Computed values

We ran PBEsol on Al₅Mo [Amm2] and found that its bulk modulus is 118 GPa.
We ran PBEsol on AlAs₂Ga₂InSb₂ [Cm] and found that its bulk modulus is 56 GPa.